In experiments on Si3N4 (amorphous), the electron affinity is 2 eV.
Q: What does DFT (PBEsol) give for the (0001) surface of β-Si3N4 [P63/m] (5.8 Å film)?
A: The CBM depth below vacuum is 3.90 eV.

Task: estimate the DFT (PBE) result for the (11-20) face of Ga2AlAsSb2 [P3m1, #156] (8.5 Å thin film).
Answer: calculated VBM–CBM gap 0.88 eV

Task: estimate the DFT-LDA result for an isolated sheet of In2AsBi [P4mm, #99] (number of layers: 3).
Answer: calculated VBM–CBM gap 0.00 eV

Q: What does DFT (PBE) give for an As atom occupying a Te lattice site (As_Te) in HgZnSeTe [Pmm2, #25] (on 1 of 8 sublattice sites) (remark: doubtful)?
A: The a is 4.283 angstrom and the c-axis length is 6.273 angstrom.

Task: estimate the DFT (PBE) result for Mg2PdAg [P4/mmm].
Answer: a 3.242 angstrom and c-axis length 6.624 angstrom

In the lab, Pd (fcc, Fm-3m) shows a mean surface energy of 2.1 J/m².
Task: estimate the DFT (PBE) result for the (10-10) face of hcp palladium (19.2 Å thin film).
Answer: surface energy 1.34 J/m²

Q: What does r2SCAN meta-GGA give for BaSrZrTiO6 [F-43m, #216] (remark: doubtful: it includes the strain energy of another functional's geometry)?
A: The BaSrTi2O6–BaSrZr2O6 mixing energy (Fm-3m endmembers as reference) is -2.403 meV atom⁻¹.

Q: What does DFT-LDA give for TiCoNiSi6 [Cm, #8]?
A: The density of states N(E) averaged over approximately E_F ± 0.4 eV is 0.315 states/eV per atom.